Calculated properties

formula & case & functional & remark & energy relative to AbbA BccB stacking [meV per unit cell] & interlayer spacing between the facing atomic planes [Å] & electrostatic potential step (vacuum above minus below) [mV] \\
\hline
bilayer of GaSe-type Ga2SSe (S-Ga-Ga-Se from the bottom) with its upper layer shifted 1/6 of the cell's long diagonal from AbbA AbbA stacking & sites lettered from the bottom, anions in capitals, AbbA BccB is at 1/3 & r²SCAN+rVV10 & not checked against measurements & 40.95 & 3.616 & 440.5 \\